- Ca2BN2F in Pnma, (001) face, slab thickness = 9.9 Å: DFT-r2SCAN mean distance to the closest neighbouring atom 1.787 Å, separation of the film's two opposite outermost atomic planes 10.95 Å, shortest nearest-neighbor distance 1.326 Å